First-principles data

[DFT (PBEsol)] La4N2F (R-3m): total magnetic moment per atom = 0.00 μB/atom
[DFT (r2SCAN)] Ga2Cu2Pt3 (Ibam): total magnetic moment per atom = 0.00 μB/atom
[DFT (r2SCAN)] ScYSi (I4/mmm): total magnetic moment per atom = 0.28 μB/atom
[r2SCAN+rVV10] Si7C7H (P-3m1): total magnetic moment per atom = 0.00 μB/atom
[r2SCAN+rVV10] In2Ag2Te3Se (C2): total magnetic moment per atom = 0.00 μB/atom
[HSEsol] AuPr18Cs17S36 (P3m1) (remark: 4f moments left out): total magnetic moment per atom = 0.00 μB/atom
[r2SCAN+rVV10] W6In4N9 (P-62m): total magnetic moment per atom = 0.00 μB/atom
[revTPSS] TaTi6ScN8 (Fm-3m): total magnetic moment per atom = 0.00 μB/atom
[DFT (r2SCAN)] KVO2(OH)2 (P212121): total magnetic moment per atom = 0.00 μB/atom
[r2SCAN+rVV10] La8SiTe4S3 (R-3m): total magnetic moment per atom = 0.00 μB/atom
[r2SCAN+rVV10] K3Au (C2/m): total magnetic moment per atom = 0.00 μB/atom
[DFT (r2SCAN)] HfBaSe3 (Pnma): total magnetic moment per atom = 0.00 μB/atom
[r2SCAN+rVV10] Sc2Ca2O5 (Pnma): total magnetic moment per atom = 0.00 μB/atom
[HSEsol] RhSc23Te12S24 (Pmm2): total magnetic moment per atom = 0.00 μB/atom
[HSE06+D3] Ca2Hg5Cd5O12H2Cl2 (R3m): total magnetic moment per atom = 0.00 μB/atom
[DFT (r2SCAN)] Ti5HfC4 (C2/m): total magnetic moment per atom = 0.00 μB/atom
[r2SCANh] Zr22UZnO24N16 (Pm): total magnetic moment per atom = 0.00 μB/atom
[r2SCAN+rVV10] AlGaTe2 (P6_3mc): total magnetic moment per atom = 0.00 μB/atom
[hybrid DFT (HSE06)] strontium scandate (SrSc2O4) (Cmcm): total magnetic moment per atom = 0.00 μB/atom
[DFT (r2SCAN)] Al3W2Si (C222_1): total magnetic moment per atom = 0.00 μB/atom
[DFT (r2SCAN)] ZnTi2Sb3 (C2/m): total magnetic moment per atom = 0.00 μB/atom
[DFT (r2SCAN)] cubic dizirconium carbide (Fd-3m): total magnetic moment per atom = 0.00 μB/atom
[DFT (r2SCAN)] YSn4 (I4/m): total magnetic moment per atom = 0.00 μB/atom
[r2SCAN+U+rVV10] Au8RuV7O32 (Cmm2): total magnetic moment per atom = 0.00 μB/atom
[DFT (r2SCAN)] Hg2V9B16 (R-3m): total magnetic moment per atom = 0.00 μB/atom
[r2SCAN+rVV10] germanium monosulfide (GeS) (Ama2): total magnetic moment per atom = 0.00 μB/atom
[DFT (r2SCAN)] Al3FeZr2 (R-3m): total magnetic moment per atom = 0.28 μB/atom
[DFT (r2SCAN)] Sn2RhNa (I-42d): total magnetic moment per atom = 0.00 μB/atom
[r2SCAN+rVV10] Ni2Sr (P-3m1) (remark: the magnetic order is undecided): total magnetic moment per atom = 0.17 μB/atom
[DFT (r2SCAN)] MnHf (Pm-3m): total magnetic moment per atom = 1.19 μB/atom
[r2SCAN+rVV10] AlInSe2 (Pnma): total magnetic moment per atom = 0.00 μB/atom
[DFT (r2SCAN)] SnIr2Sb (Pmmn): total magnetic moment per atom = 0.00 μB/atom